DFT results

1. LaThAl6 (P-6m2, #187), H_i: r2SCAN interstitial hydrogen binding energy -0.12 eV, effective volume of one added hydrogen atom -0.1 Å3, change in total cell magnetisation on addition of one hydrogen atom 0.00 Bohr magnetons
2. MgRh2Ge (Fm-3m, #225), H_i: r2SCAN interstitial hydrogen binding energy -0.95 eV, effective volume of one added hydrogen atom 5.7 Å3, change in total cell magnetisation on addition of one hydrogen atom 0.00 Bohr magnetons
3. Ca2YPt (P2_1/c, #14), H_i: r2SCAN interstitial hydrogen binding energy 0.88 eV, effective volume of one added hydrogen atom -17.3 Å3, change in total cell magnetisation on addition of one hydrogen atom 0.00 Bohr magnetons
4. hexagonal RhB, H_i: r2SCAN interstitial hydrogen binding energy -1.82 eV, effective volume of one added hydrogen atom 3.2 Å3, change in total cell magnetisation on addition of one hydrogen atom 0.00 Bohr magnetons